DFT results

With PBEsol on r2SCAN geometries, we obtain for the Be interstitial (Beᵢ) in niobium carbide (NbC) (space group Fm3̄m, No. 225) (remark: not checked against measurements; the ideal crystal is unstable in this method) a dissolution energy of Be, referenced to bulk Be of 2.81 eV.
Calculations on Ru_i in amorphous La₂Hf₂O₇ (charge +1, Fermi level at mid-gap, mean over cells' lowest sites) with DD-PBE0 on r2SCAN geometries (remark: not checked against measurements; a learned potential made the glass; the glass settled further in some cells) yield an incorporation energy relative to an isolated Ru atom of -3.18 eV.
Calculations on Br bound to the N vacancy in tantalum nitride (TaN) (space group P6̄2m, No. 189) (Br next to 5 Ta and 6 N, including the vacancy's formation, Br taken from Br2 gas, removed N referred to the pure element) with RPBE on rescaled r2SCAN geometries (remark: not checked against measurements) yield a solution energy E_sol excluding zero-point energy of 8.68 eV and a solution energy including r2SCAN zero-point energy of 8.73 eV.
With PBEsol on r2SCAN geometries, we obtain for a Ti substitutional on Si (Ti(Si)) in palladium silicide (Pd₂Si) (space group P6̄2m, No. 189) (the lowest of the inequivalent sites) (remark: not checked against measurements) a Ti impurity formation energy, referenced to bulk Ti and bulk Si of 0.80 eV.